Calculated properties

Compound; Symmetry; System; Functional; Density of states within about 0.4 eV of the Fermi energy [states/eV per atom]
HfNb2C2; C2/m; Na substituting for Hf, 1 in 7; DFT (r2SCAN); 0.397
CuAgIn12Bi2; #139; -; hybrid DFT (HSE06); 0.376